DFT results

At the r2SCAN+rVV10 level, polar orthorhombic (Pca21) HfO2 with Mg on 3.12% of the cation sites and Ta on 6.25% of the cation sites (stress-free, one quasi-random Hf29Ta2MgO64 cell) (remark: not checked against measurements) shows an average ion-clamped dielectric constant ε_∞ of 4.76.